DFT results

With PBEsol, we obtain for La2ScInN in P4/mmm (remark: doubtful: the cell and its end members may not have kept one structure) an energy of mixing from Sc3InN and La3InN in the Pm-3m structure of 86.75 meV/atom.